Simulation summary

Task: estimate the ωB97M-V//r2SCAN+rVV10 result for the reaction O-H* + SiH2(NEt2)2 → O-SiH2(NEt2)* + HNEt2 (first ligand exchange) on hydroxylated monoclinic-phase HfO2 (-111), OH site density 2.3 per nm² terminal plus 2.3 per nm² bridging (periodic surface cell, 1.31 nm²) (remark: r2SCAN+rVV10 missed its lab check on barriers; a barrierless path may exist; a higher saddle may lie on the way; a lower path may exist; the by-product is still bonded; the reference surface relaxed to a lower form).
Answer: reverse barrier (from the adsorbed products) 0.30 eV

Task: estimate the PBEsol result for the band of the Si-O stretch of OH bonded to Si (mixed with the bend of OH bonded to Si; the highest in wavenumber of 3 such; one mode per cell) at the reacting site after the step O-SiHCl2* + H2O → O-SiHCl(OH)* + HCl (earlier: SiHCl3 binds at O-H and loses Cl as HCl) on SiO2 (amorphous, surface OH: 4.1 nm⁻²) (supercell cross-section 1.5 nm²) (remark: not checked against measurements; one small patch, and a learned potential made the glass; the product may have lower forms; rough, from few k-points).
Answer: infrared intensity (per cell, summed over both in-plane directions) 110 km/mol